First-principles data

At the RPBE ΔSCF on r2SCAN+rVV10 geometries level, a surface Mo atom (bonded to 2 O and 10 Mo, and to C of the adsorbate; 1.2 Å below the adsorbate-free surface's top heavy atom) beside reacted W(CO)6 (split into C5O5W (on Mo and O) and CO (on Mo)) on Mo(110) with one threefold-site O atom per two top-layer Mo atoms (2×1 periodicity) (surface coverage 0.89 nm⁻²) (remark: its lab check passed, but had no case like this; other products may be lower) shows a Mo 3d5/2 binding energy (referenced to the Fermi level, calibrated to one measured line) of 228.16 eV and an E_B(Mo 3d5/2) − E_B(substrate Mo 3d5/2) of 0.26 eV.